Simulation summary

crystal & case & theory & remark & thermochemical threshold energy at 0 K [eV] \\
\hline
electron ionization of gaseous IrH(PF₃)₂ with neutral loss of IrH(PF₃) to leave PF₃⁺ and 2 free electrons & - & r²SCAN-D4//ωB97X-D3(BJ) & not checked against measurements & 13.17 \\
gas-phase DEA reaction SbClBr + e⁻ → SbCl⁻ + Br & - & ωB97M-V//ωB97X-D3(BJ) & not checked against measurements & 1.06 \\
LuBr⁺ + Br + 2e⁻ channel in electron ionization of gaseous LuBr₂ & - & PBE0-D3(BJ)//ωB97X-D3(BJ) & not checked against measurements & 10.85 \\
gas-phase dissociative ionization e⁻ + AuMe(CNMe) → Au(CNMe) + CH3⁺ + 2 e⁻ & CNMe: methyl isocyanide & CCSD(T)//ωB97X-D3(BJ) & not checked against measurements & 13.28 \\
Co(OH)⁺ + Cl + 2e⁻ channel in electron ionization of gaseous CoCl(OH) & - & ωB97M-V//ωB97X-D3(BJ) & not checked against measurements & 12.48 \\
the gas-phase ion-pair formation e⁻ + Zr(MeCp) → Zr⁺ + MeCp⁻ + e⁻ & - & PBE0-D3(BJ)//ωB97X-D3(BJ) & not checked against measurements; a ground state's spin is unsure; an atom's spin-orbit lowering may be too small & 9.13 \\
gas-phase DEA reaction SnCl₂I₂ + e⁻ → SnCl₂I⁻ + I & - & PBE0-D3(BJ)//ωB97X-D3(BJ) & not checked against measurements & -1.57 \\
TaHF⁺ + F + 2e⁻ channel in electron ionization of gaseous TaHF₂ & - & ωB97M-V//ωB97X-D3(BJ) & not checked against measurements; a ground state's spin is unsure & 14.45 \\
the gas-phase dissociative electron attachment e⁻ + SiMe2(SiH3) → SiMe(SiH3) + CH3⁻ & - & B2GP-PLYP-D3(BJ)//ωB97X-D3(BJ) & not checked against measurements & 2.90 \\
the gas-phase dissociative ionization e⁻ + CFCl2 → CFCl + Cl⁺ + 2 e⁻ & - & B2GP-PLYP-D3(BJ)//ωB97X-D3(BJ) & not checked against measurements & 15.44 \\
ion-pair production in the gas phase (e + CH₂Br₂ → CHBr₂⁺ + H⁻ + e) & - & ωB97M-V//ωB97X-D3(BJ) & not checked against measurements & 11.41 \\
gas-phase dissociative electron attachment e⁻ + MeNHNH2 → NHMe + NH2⁻ & parent molecule: methylhydrazine & ωB97M-V//ωB97X-D3(BJ) & not checked against measurements & 2.04 \\
gas-phase dissociative electron attachment e⁻ + InMe2(StBu) → InMe(StBu) + CH3⁻ & - & B2GP-PLYP-D3(BJ)//ωB97X-D3(BJ) & not checked against measurements & 2.62 \\
ion-pair production in the gas phase (e + WO₂I → WOI⁺ + O⁻ + e) & - & CCSD(T)//ωB97X-D3(BJ) & not checked against measurements; some of this molecule's thresholds have a large triples correction & 13.88 \\
gas-phase dissociative electron attachment e⁻ + MoCpH(CO)2 → MoCpH(CO)⁻ + CO & - & ωB97M-V//ωB97X-D3(BJ) & not checked against measurements; a ground state's spin is unsure & 0.64 \\
the gas-phase dissociative electron attachment e⁻ + ZnEt(iBu) → ZnEt + iBu⁻ & - & r²SCAN-D4//ωB97X-D3(BJ) & not checked against measurements & 2.78 \\